DFT results

Calculations on cubic WNiBa2O6 (Fm-3m, #225) (temperature: 300) with r2SCAN+U yield a four-phonon contribution to the total scattering rate of heat-carrying phonons at room temperature (BTE, r2SCAN+U) of 6.8 % and a phonon mean free path at 50% cumulative lattice thermal conductivity at room temperature (BTE, r2SCAN+U) of 26.8 nm.
With r²SCAN, we obtain for tetragonal ReLi4O5 (I4/m, #87) a maximum local magnetic moment of 0.40 μB, a μ_0M_s of 0.00 T, a magnitude of the spin polarisation of the Fermi-level density of states of 0.00 % and an energy advantage of parallel spin alignment over the best alternative arrangement of -10 meV per magnetic atom.
Calculations on hexagonal Sr5As3Cl (P6_3/mcm, #193) with phonons at Γ and the response to a field (r2SCAN+rVV10) yield an effective polar phonon energy of 19 meV.
Calculations on cubic WZnSrBaO6 (F-43m, #216) with r²SCAN yield a ρ of 7.29 g/cm3, an energy relative to the most stable decomposition products of 13 meV/atom and an atomization energy per atom of 5.73 eV atom⁻¹.
With r2SCAN+U, we obtain for MnTeO3 (Pnma) a ρ of 5.83 g/cm3 and an energy relative to the most stable decomposition products of 38 meV/atom.
Calculations on melilite-type CoCa2Si2O7 with r2SCAN+U yield a highest longitudinal piezoelectric charge constant of 2.3 pC/N, a maximum longitudinal piezoelectric stress coefficient of 0.09 C/m², a max. clamped-film piezoelectric constant e31,f of 0.23 C/m², a hydrostatic piezoelectric coefficient dh of 0.0 pC/N and a max. piezoelectric shear coefficient d_shear of 7.0 pC/N.
With r²SCAN, we obtain for triclinic In4Y4O11 (P1, #1) a net magnetization of 0.00 μB/atom.
Calculations on tetragonal Ga2GeSe (I-42d, #122) (temperature: 300, grain: 20) with Boltzmann equation in PET-MAD, on a structure that the potential relaxed and DFT didn't yield a relative coherence contribution to the lattice thermal conductivity at room temperature (BTE, machine-learned potential) of 1.92 %, a Γ_4ph/Γ_total of heat-carrying modes (300 K, BTE, ML potential) of 11.6 %, a phonon mean-free-path at a normalised accumulated thermal conductivity of 0.5 at room temperature (Peierls–Boltzmann equation, ML interatomic potential) of 94.9 nm, a κ_lat (a axis, 300 K, MLIP-BTE) of 8.88 W/m-K, a κL along b at room temperature (BTE, MLIP) of 8.88 W/m-K and a κL along c at room temperature (MLIP-BTE) of 8.91 W/m-K.
Calculations on hexagonal ZnKAs (P6_3/mmc, #194) with an optimally tuned hybrid (PBE-based, with a spin-orbit correction) yield a min. direct gap minus Eg (optimally tuned hybrid DFT) of 0.00 eV.
With r2SCAN+rVV10, we obtain for a (101)-oriented surface of monoclinic Tl3S2 (P2_1, #4) a specific surface energy of 0.26 J/m².
Calculations on orthorhombic AlZnON (Pmc2_1, #26) with HSE06 with spin-orbit coupling where it matters, averaged at 300 K, over all directions yield an avg. mh* at the HSE06 level of 1.09 m₀.
Calculations on Sc3MgN (Pm-3m) with PBEsol yield an ωln of 20.4 meV, a clean-limit London penetration depth of 143 nm, a superconducting coherence length in the clean limit of 83 nm, a Fermi-surface variation of the superconducting energy gap Δ of 28 % and a twice the first moment of the Eliashberg function α²F(ω) of 312 meV².
Calculations on LiTi4N5 (I4/m) (spin-orbit: if heavy) with phonons alone in r2SCAN, at 300 K yield a phonon-limited electrical resistivity at room temperature (r2SCAN, including any spin-orbit correction) of 29.65 micro-ohm cm and a conduction-electron mean free path at room temperature calculated with r2SCAN plus any correction for spin-orbit interaction of 4.8 nm.
With HSE06, we obtain for cubic RhAsS (P2_13, #198) (carriers: electrons) a HSE06 electron effective mass along the lightest direction of 1.61 m₀, a largest principal electron effective mass (HSE06) of 1.61 m₀, an assured electron density-of-states effective mass (HSE06) of 2.19 m₀, a HSE06 Fermi surface complexity factor for electrons of 7, an assured Nv*K* for electrons (HSE06) of 3.7 and a minimum vertical separation between the two lowest conduction bands near the CBM (HSE06) of 0.00 eV.
With r²SCAN, we obtain for BeGeP2 (I-42d) (temperature: 300, carriers: holes, doping: 19) an AMSET-calculated p-type mobility at room temperature along the axis with the second-highest mobility of 480 cm²/Vs, a fraction of hole scattering due to polar phonons in the pure crystal at room temperature of 78 %, a Fröhlich scattering rate for holes in the pristine material at room temperature of 6.9 per ps, a hole mobility at p = 10¹⁹ cm⁻³ and 300 K (AMSET) of 149 cm²/Vs, a hole conductivity σp from AMSET (10¹⁹ holes/cm³, 300 K) of 238 S/cm and a doping-optimised p-type AMSET power factor along the most favourable axis at room temperature of 45.1 μW/(cm K²).
Calculations on monoclinic FeBi3O7 (P2_1, #4) with r2SCAN+U yield a phonon mean free path at 50% cumulative lattice thermal conductivity at room temperature (BTE, r2SCAN+U) of 29.3 nm and a four-phonon contribution to the total scattering rate of heat-carrying phonons at room temperature (BTE, r2SCAN+U) of 7.7 %.
With r²SCAN, we obtain for Y3GaS6 (R3) a net magnetization of 0.00 μB/atom.
With evGW0 from r2SCAN, we obtain for ZnInAsTe (R3m) an Eg^dir (evGW₀) of 1.19 eV.
With MPB, on r2SCAN with the gap of HSE06, we obtain for orthorhombic BiLa3O7 (Cmcm, #63) a lower wavelength bound of a waveguide's anomalous-dispersion regime of 712 nm.
Calculations on Hf3Al4C6 (R-3m) with r²SCAN yield a λep⟨(ħω)²⟩ with the r²SCAN functional of 668 meV² and an Allen-Dynes logarithmic average frequency ωln calculated with the r2SCAN functional of 37.6 meV.
With r²SCAN, we obtain for the (102) surface of ZnIn2SnP4 (I-42m) an E_vac − E_VBM of 5.37 eV.
Calculations on orthorhombic Cu3AsSe2S2 (Pmn2_1, #31) (temperature: 300) with Boltzmann equation in r2SCAN (remark: without scattering by electrons) yield a mean κ_lat at room temperature obtained by solving the phonon Boltzmann equation with r2SCAN force constants of 3.82 W/m-K, a lowest directional κL at room temperature (r2SCAN, phonon BTE) of 3.43 W/m-K and a max-to-min anisotropy ratio of the phonon thermal conductivity at room temperature from r²SCAN BTE calculations of 1.22.
Calculations on hexagonal Zn3Pd5Sr4 (P-6m2, #187) with Meep, on r2SCAN yield a WGP extinction ratio at 248 nm of 11.4 dB and a transmittance of the wire-grid polariser at a wavelength of 248 nm of 36 %.
Calculations on the (0001) surface of V2Mn3Ga (P-3m1) with r²SCAN yield an electron work function of 4.54 eV.
With HSE06, on the structure from r2SCAN, of the electrons alone, at long wavelengths, we obtain for monoclinic MoY2O6 (C2/c, #15) a HSE06 refractive index of 2.028 and a HSE06 birefringence of 0.071.
With r2SCAN+rVV10, we obtain for a (210)-oriented surface of orthorhombic Cs2TeO4 (Pnma, #62) a specific surface energy of 0.35 J/m².
Calculations on LiNiC3O6 (P-31m) with r2SCAN+U yield a bulk elastic modulus of 24 GPa.
With r2SCAN+rVV10, we obtain for CrAsS3 (P-1) a bulk elastic modulus of 39 GPa.
Calculations on Sc2CuAl2 (C2/m) with r²SCAN yield a formation energy per atom of -0.41 eV atom⁻¹.
With r²SCAN, we obtain for orthorhombic Y2Si3 (Imm2, #44) a mean atomic volume of 21.5 Å³/atom.
With HSE06, we obtain for monoclinic V2Co2O7 (P2_1/c, #14) a computed minimum direct band gap of 3.26 eV.
With HSE06, we obtain for zinc-blende InSb (remark: without spin-orbit coupling) a computed energy gap of 0.29 eV. Experimentally, InSb (F-43m) has a band gap of 0.18 eV (zincblende, 298 K).